Calculated properties

Task: estimate the r2SCAN+rVV10 result for delafossite YCuO₂ (space group R3̄m).
Answer: energy of formation -2.61 eV/atom

Q: What does DFT (r2SCAN) give for a neutral oxygen vacancy in ZnAl₁₀O₁₆ (space group R3m) (O-rich limit)?
A: The defect formation energy is 6.15 eV.

Q: What does the study of doping limits (r2SCAN+rVV10, against HSE06's band edges) give for Tl₂Sn₂S₅ (space group C2/c)?
A: The n-type doping limit below the conduction-band bottom is 0.20 eV, the p-type doping limit above the valence-band top is 0.31 eV and the higher doping limit is 0.31 eV.

Task: estimate the DFT (r2SCAN) result for La₂Sc₂O (space group P4/mmm).
Answer: bulk modulus 61 GPa

Q: What does hybrid DFT (HSE06) give for Ag₂HgGeTe₄ (space group I4̄)?
A: The computed least direct gap is 0.51 eV.

Task: estimate the HSE06+D3 result for Mg₇In₈SnSe₁₆S₄ (space group P3m1).
Answer: net moment 0.00 μB/atom

Q: What does DFT (r2SCAN) give for NaBa3N (space group P63/mmc)?
A: The energy of formation is -0.40 eV/atom.

Task: estimate the DFT (r2SCAN) result for ZnAl₂SnN₄ (space group I4̄2m).
Answer: volume 11.8 Å³/atom